Crystal  Case  Functional  Remark  Result
single gas-phase pair of neutral O and Pt atoms  lowest electronic state found, relative to the separate atoms  scalar-relativistic Hartree-Fock  not checked against measurements  interaction energy (0.5 Å apart) 939.0 eV; interaction energy (0.6 Å apart) 508.8 eV; interaction energy (0.7 Å apart) 281.5 eV
single gas-phase pair of neutral Se and I atoms  lowest electronic state found, relative to the separate atoms  scalar-relativistic r²SCAN  not checked against measurements  interaction energy (2.2 Å apart) -1.769 eV; interaction energy (2.4 Å apart) -2.365 eV
single gas-phase pair of neutral Ag and Te atoms  lowest electronic state found, relative to the separate atoms  scalar-relativistic PBE0  not checked against measurements  interaction energy (1.4 Å apart) 46.10 eV; interaction energy (1.5 Å apart) 29.21 eV; interaction energy (1.6 Å apart) 18.24 eV; interaction energy (1.8 Å apart) 6.285 eV; interaction energy (2 Å apart) 1.083 eV; interaction energy (2.2 Å apart) -1.100 eV
single gas-phase pair of neutral Ar and Mn atoms  lowest electronic state found, relative to the separate atoms  scalar-relativistic PBE0  not checked against measurements  interaction energy (0.5 Å apart) 891.3 eV; interaction energy (0.6 Å apart) 521.4 eV; interaction energy (0.7 Å apart) 299.3 eV; interaction energy (0.8 Å apart) 174.5 eV; interaction energy (0.9 Å apart) 109.6 eV; interaction energy (1 Å apart) 73.56 eV
single gas-phase pair of neutral B and Cl atoms  lowest electronic state found, relative to the separate atoms  scalar-relativistic MP2  not checked against measurements  interaction energy (0.7 Å apart) 102.0 eV; interaction energy (0.8 Å apart) 64.12 eV; interaction energy (0.9 Å apart) 37.66 eV; interaction energy (1 Å apart) 20.29 eV; interaction energy (1.1 Å apart) 9.369 eV; interaction energy (1.2 Å apart) 2.692 eV
single gas-phase pair of neutral Mn and Kr atoms  lowest electronic state found, relative to the separate atoms  scalar-relativistic Hartree-Fock  not checked against measurements  interaction energy (0.25 Å apart) 9380.4 eV; interaction energy (0.3 Å apart) 6179.6 eV; interaction energy (0.35 Å apart) 4195.2 eV; interaction energy (0.4 Å apart) 2859.0 eV; interaction energy (0.45 Å apart) 2021.9 eV; interaction energy (0.5 Å apart) 1482.3 eV
an isolated pair of neutral B and Y atoms  lowest electronic state found, relative to the separate atoms  scalar-relativistic r²SCAN  not checked against measurements  interaction energy (1.5 Å apart) 2.385 eV; interaction energy (1.6 Å apart) 0.801 eV; interaction energy (1.8 Å apart) -0.976 eV; interaction energy (2 Å apart) -2.363 eV
single gas-phase pair of neutral Ga and Xe atoms  lowest electronic state found, relative to the separate atoms  scalar-relativistic CCSD(T)  not checked against measurements  interaction energy (2.2 Å apart) 2.791 eV; interaction energy (2.4 Å apart) 1.464 eV; interaction energy (2.6 Å apart) 0.751 eV; interaction energy (2.8 Å apart) 0.365 eV; interaction energy (3 Å apart) 0.158 eV; interaction energy (3.25 Å apart) 0.032 eV